Computed values

Within r²SCAN+SOC, conduction electrons in Cu2 S2 Se2 Si1 Zn1 (space group C2) is found to have a highest power factor over relaxation time (300 K) of 4.5 ×10¹⁰ W/(m K² s), a highest power factor over relaxation time (600 K) of 17 ×10¹⁰ W/(m K² s) and a highest power factor over relaxation time (900 K) of 37 ×10¹⁰ W/(m K² s).
Conduction electrons in Ag1 Se2 Tb1 (space group I41md) was studied in hybrid DFT (HSE06), where its highest power factor over relaxation time (300 K) equals 11 ×10¹⁰ W/(m K² s), its highest power factor over relaxation time (600 K) equals 33 ×10¹⁰ W/(m K² s) and its highest power factor over relaxation time (900 K) equals 57 ×10¹⁰ W/(m K² s).
Conduction electrons in Ga2 Mg2 N4 Sr1 (space group Cm) was studied in HSE06+SOC, where its highest power factor over relaxation time (300 K) equals 1.9 ×10¹⁰ W/(m K² s), its highest power factor over relaxation time (600 K) equals 5.3 ×10¹⁰ W/(m K² s) and its highest power factor over relaxation time (900 K) equals 9.5 ×10¹⁰ W/(m K² s).
Within r²SCAN+SOC, p-type carriers in NASICON-type BaTi4(PO4)6 (remark: The holes are so heavy that they may hop rather than move in bands, which the calculation assumes) is found to have a highest power factor over relaxation time (300 K) of 4.4 ×10¹⁰ W/(m K² s), a highest power factor over relaxation time (600 K) of 4.8 ×10¹⁰ W/(m K² s) and a highest power factor over relaxation time (900 K) of 5.1 ×10¹⁰ W/(m K² s).
Within HSE06+SOC, conduction electrons in C2H3KN8O2 (space group P-1) is found to have a highest power factor over relaxation time (300 K) of 7.6 ×10¹⁰ W/(m K² s), a highest power factor over relaxation time (600 K) of 9.0 ×10¹⁰ W/(m K² s) and a highest power factor over relaxation time (900 K) of 8.2 ×10¹⁰ W/(m K² s).
Within r²SCAN+SOC, holes in monoclinic Ga2S3 (space group Cc) is found to have a highest power factor over relaxation time (300 K) of 11 ×10¹⁰ W/(m K² s), a highest power factor over relaxation time (600 K) of 23 ×10¹⁰ W/(m K² s) and a highest power factor over relaxation time (900 K) of 29 ×10¹⁰ W/(m K² s).
Conduction electrons in Al2 Mg1 Se4 (space group I-4) was studied in HSE06+SOC, where its highest power factor over relaxation time (with a coefficient of at least 100 microvolt per K, 300 K) equals 4.5 ×10¹⁰ W/(m K² s) and its highest power factor over relaxation time (with a coefficient of at least 100 microvolt per K, 600 K) equals 25 ×10¹⁰ W/(m K² s).
Within r²SCAN+SOC, p-type carriers in Ba2 S6 Ti1 Zr1 (space group R-3m) (remark: The undoped crystal's own electrons and holes change the coefficient by 10 μV/K or more up to 10¹⁸ per cm³ at 300 K, up to 10¹⁹ at 600 K and up to 10²⁰ at 900 K, and the second set's often at heavier doping and lower temperature too. Those values, of which some even have their sign reversed, hang on the gap, and on giving electrons and holes the same relaxation time. r2SCAN usually makes a gap too narrow. HSE06 gives these bands a gap of 0.64 eV) is found to have a highest power factor over relaxation time (300 K) of 13 ×10¹⁰ W/(m K² s), a highest power factor over relaxation time (600 K) of 30 ×10¹⁰ W/(m K² s) and a highest power factor over relaxation time (900 K) of 44 ×10¹⁰ W/(m K² s).
Conduction electrons in Ag1 In1 Mg2 S4 (space group I-42m) was studied in r²SCAN+SOC, where its highest power factor over relaxation time (300 K) equals 2.0 ×10¹⁰ W/(m K² s), its highest power factor over relaxation time (600 K) equals 5.4 ×10¹⁰ W/(m K² s) and its highest power factor over relaxation time (900 K) equals 9.6 ×10¹⁰ W/(m K² s).
Electrons in Cu2ZnGeSe2S2 (space group Fmm2) was studied in HSE06+SOC, where its highest power factor over relaxation time (300 K) equals 3.9 ×10¹⁰ W/(m K² s), its highest power factor over relaxation time (600 K) equals 13 ×10¹⁰ W/(m K² s) and its highest power factor over relaxation time (900 K) equals 25 ×10¹⁰ W/(m K² s).
Within r²SCAN+SOC, p-type carriers in S3 Sb16 Se21 (space group P-1) (remark: The undoped crystal's own electrons and holes change the coefficient by 10 μV/K or more up to 10¹⁸ per cm³ at 900 K, and the second set's often at heavier doping and lower temperature too. Those values hang on the gap, and on giving electrons and holes the same relaxation time. r2SCAN usually makes a gap too narrow) is found to have a highest power factor over relaxation time (300 K) of 8.6 ×10¹⁰ W/(m K² s), a highest power factor over relaxation time (600 K) of 11 ×10¹⁰ W/(m K² s) and a highest power factor over relaxation time (900 K) of 12 ×10¹⁰ W/(m K² s).
P-type carriers in As4 Ba3 P2 Sr3 (space group P-62m) was studied in r²SCAN+SOC (remark: The undoped crystal's own electrons and holes change the coefficient by 10 μV/K or more up to 10¹⁸ per cm³ at 600 K and up to 10¹⁹ at 900 K, and the second set's often at heavier doping and lower temperature too. Those values, of which some even have their sign reversed, hang on the gap, and on giving electrons and holes the same relaxation time. r2SCAN usually makes a gap too narrow. HSE06 gives these bands a gap of 0.87 eV), where its highest power factor over relaxation time (300 K) equals 4.3 ×10¹⁰ W/(m K² s), its highest power factor over relaxation time (600 K) equals 12 ×10¹⁰ W/(m K² s) and its highest power factor over relaxation time (900 K) equals 16 ×10¹⁰ W/(m K² s).
Within r²SCAN+SOC, conduction electrons in Ba4 O8 Sb1 Y1 (space group Cmmm) is found to have a highest power factor over relaxation time (300 K) of 3.2 ×10¹⁰ W/(m K² s), a highest power factor over relaxation time (600 K) of 8.8 ×10¹⁰ W/(m K² s) and a highest power factor over relaxation time (900 K) of 16 ×10¹⁰ W/(m K² s).
Holes in wolframite InTaO4 (space group P2/c) was studied in r²SCAN+SOC, where its highest power factor over relaxation time (300 K) equals 19 ×10¹⁰ W/(m K² s), its highest power factor over relaxation time (600 K) equals 32 ×10¹⁰ W/(m K² s) and its highest power factor over relaxation time (900 K) equals 35 ×10¹⁰ W/(m K² s).
Within HSE06+SOC, conduction electrons in Be3 O4 Zn1 (space group I-42m) is found to have a highest power factor over relaxation time (300 K) of 2.8 ×10¹⁰ W/(m K² s), a highest power factor over relaxation time (600 K) of 7.7 ×10¹⁰ W/(m K² s) and a highest power factor over relaxation time (900 K) of 14 ×10¹⁰ W/(m K² s).
P-type carriers in Nb1 S4 Sc1 (space group C2/m) was studied in HSE06+SOC, where its highest power factor over relaxation time (300 K) equals 12 ×10¹⁰ W/(m K² s), its highest power factor over relaxation time (600 K) equals 31 ×10¹⁰ W/(m K² s) and its highest power factor over relaxation time (900 K) equals 58 ×10¹⁰ W/(m K² s).